B2 O6 Pd1 Sn1 (space group P$\bar{1}$) by r2SCAN meta-GGA -> m$_h$* (15° from b) 5.0 mₑ, hole eff. mass (18° from [1$\bar{1}$0]) 10 mₑ
Dy1 Na3 S6 Tb2 (space group C2/m) by r2SCAN meta-GGA -> hole effective mass along b 0.85 mₑ, hole effective mass along the a axis 0.86 mₑ, m$_h$* (⊥ ab plane) 2.2 mₑ
NaBrF6 (space group C2/m) by r²SCAN+rVV10 -> m$_h$* (18° from c*) 3.4 mₑ, hole effective mass along b 5.9 mₑ, effective mass of holes at 18° to the a-axis 31 mₑ
Mn1 O6 Sc2 Sn1 (space group R3) by r²SCAN+U -> effective hole mass parallel to the ab plane 12 mₑ, m$_h$* (∥ c) 4.2 mₑ
Cr2 O8 Rb3 Tl1 (space group P$\bar{3}$m1) by r2SCAN meta-GGA -> effective hole mass parallel to the ab plane 3.8 mₑ
Fe2RhBr8 (space group Cm) by r²SCAN+U+rVV10 -> m$_h$* (∥ c) 8.4 mₑ
Cl8 Pa2 S1 (space group C2/m) by r²SCAN+rVV10 -> hole effective mass along the a axis 1.6 mₑ, hole effective mass along b 3.0 mₑ
Ni$_3$(SeO$_3$)$_3$·H$_2$O (space group P$\bar{1}$) by r²SCAN+U -> m$_h$* (6° from c*) 12 mₑ, effective hole mass at 18 degrees from the direction perpendicular to the a–c plane 43 mₑ